Calculated properties

α-Al2O3 (R-3c), Mg on Al's site next to N on O's site, charge -1, spin 1/2, about C1 symmetry, nucleus: Al with 5 O at 1.88 to 1.97 Å and 1 N at 1.96 Å, 1.96 Å from the atom with the most spin; PBEsol on HSE06 geometries; e²qQ/h of ²⁷Al -5.15 MHz; Voronoi atomic spin population ρ 0.001 electrons
wurtzite AlN (P63mc), Zn on Al's site, charge +1, spin 1, about Cs symmetry, nucleus: Al with 4 N at 1.87 to 1.93 Å, 1.93 Å from the atom with the most spin; PBEsol on HSE06 geometries; e²qQ/h of ²⁷Al 5.57 MHz; Voronoi atomic spin population ρ 0.004 electrons